With optPBE-vdW, we obtain for a (010)-oriented surface of VPd6Cu5 [Cmmm, no. 65] (11.7-Å-thick slab) a density of states within about 0.2 eV of the Fermi energy of 0.597 states/eV per atom. Calculations on CoAl6Ge2 [P-62m, no. 189] with HISS yield a density of states within about 0.2 eV of the Fermi energy of 0.151 states/eV per atom. Calculations on a (110)-oriented surface of CoFe [Pm-3m, no. 221] (7.9-Å-thick slab) with PBEsol yield a density of states within about 0.2 eV of the Fermi energy of 0.701 states/eV per atom, a spin polarization ratio near the Fermi energy of -56.51 % and a largest single-site spin moment (m_max) of 2.822 μ_B. Calculations on a two-dimensional crystal of HfTaSe2Te2 [Cm, no. 8] (3 layers thick) with r²SCAN+D3(BJ) yield a density of states within about 0.2 eV of the Fermi energy of 0.452 states/eV per atom. With PBEsol, we obtain for a (001)-oriented surface of B27 FeB (4.0-Å-thick slab) a density of states within about 0.2 eV of the Fermi energy of 0.401 states/eV per atom, a spin polarization ratio near the Fermi energy of -33.87 % and a largest single-site spin moment (m_max) of 2.297 μ_B. Calculations on Au2Ag [Cmcm, no. 63] with r²SCAN+D3(BJ) yield a density of states within about 0.2 eV of the Fermi energy of 0.270 states/eV per atom. With OFR2, we obtain for the (100) surface of Ni7In3 [C2/m] (13.0 Å film) a density of states within about 0.2 eV of the Fermi energy of 1.087 states/eV per atom. With r2SCAN, we obtain for a (110)-oriented surface of NiAlGe [F-43m, no. 216] (9.9-Å-thick slab) (remark: doubtful) a density of states within about 0.2 eV of the Fermi energy of 0.320 states/eV per atom. With PBEsol, we obtain for a (010)-oriented surface of BaSr2FeO5 [Immm, no. 71] (11.7-Å-thick slab) a density of states within about 0.2 eV of the Fermi energy of 0.172 states/eV per atom, a spin polarization ratio near the Fermi energy of -52.44 % and a largest single-site spin moment (m_max) of 3.413 μ_B. With SG4, we obtain for a sheet of Hf3S4Te2 [C2/m] (2 layers) a density of states within about 0.2 eV of the Fermi energy of 0.158 states/eV per atom. With HISS, we obtain for a (110)-oriented surface of CrPd4 [I4/m, no. 87] (12.9-Å-thick slab) (remark: not the ground state) a density of states within about 0.2 eV of the Fermi energy of 0.306 states/eV per atom, a spin polarization ratio near the Fermi energy of -23.41 % and a largest single-site spin moment (m_max) of 3.622 μ_B. Calculations on a (110)-oriented surface of Sc2PdAu [P4/mmm, no. 123] (7.0-Å-thick slab) with HSE06 yield a density of states within about 0.2 eV of the Fermi energy of 0.516 states/eV per atom. With r²SCAN-L, we obtain for Mg3ZnAl [C2/m, no. 12] a density of states within about 0.2 eV of the Fermi energy of 0.322 states/eV per atom. With GAM, we obtain for the (001) surface of ScNiAl2 [Cmcm] (13.3 Å film) a density of states within about 0.2 eV of the Fermi energy of 0.645 states/eV per atom. With r2SCAN, we obtain for a (100)-oriented surface of UIrSi3 [I4mm, no. 107] (4.1-Å-thick slab) a density of states within about 0.2 eV of the Fermi energy of 0.551 states/eV per atom, a spin polarization ratio near the Fermi energy of 21.05 % and a largest single-site spin moment (m_max) of 2.394 μ_B. Calculations on a (311)-oriented surface of CaF2-type NiSi2 (9.8-Å-thick slab) with r2SCAN yield a density of states within about 0.2 eV of the Fermi energy of 0.259 states/eV per atom. With r2SCAN, we obtain for the (100) surface of Cr3Rh4 [C2/m] (8.2 Å film) (remark: doubtful) a density of states within about 0.2 eV of the Fermi energy of 1.181 states/eV per atom, a spin polarization ratio near the Fermi energy of 17.97 % and a largest single-site spin moment (m_max) of 3.418 μ_B. With HSE06, we obtain for the (100) surface of LaRh2P2 [P4/nmm] (10.4 Å film) a density of states within about 0.2 eV of the Fermi energy of 0.253 states/eV per atom. With v2-sregTM, we obtain for the (001) surface of Au2Cu [I4/mmm] (21.9 Å film) a density of states within about 0.2 eV of the Fermi energy of 0.262 states/eV per atom. Calculations on a (110)-oriented surface of Mg4Rh5Zn [P4/mmm, no. 123] (6.5-Å-thick slab) with r²SCAN+SOC (remark: doubtful) yield a density of states within about 0.2 eV of the Fermi energy of 0.881 states/eV per atom. With PBEsol, we obtain for a (100)-oriented surface of U2TlSe6 [Immm, no. 71] (7.8-Å-thick slab) a density of states within about 0.2 eV of the Fermi energy of 1.506 states/eV per atom, a spin polarization ratio near the Fermi energy of 93.07 % and a largest single-site spin moment (m_max) of 2.095 μ_B. With PBEsol, we obtain for the (11-20) surface of BaPtGa2 [R-3m] (8.6 Å film) a density of states within about 0.2 eV of the Fermi energy of 0.848 states/eV per atom. With HSE12, we obtain for a (100)-oriented surface of SrRhCoAs2 [I-4m2, no. 119] (5.9-Å-thick slab) a density of states within about 0.2 eV of the Fermi energy of 0.315 states/eV per atom. With r2SCAN, we obtain for a (110)-oriented surface of NiAu5In4 [C2/m, no. 12] (11.8-Å-thick slab) a density of states within about 0.2 eV of the Fermi energy of 0.403 states/eV per atom.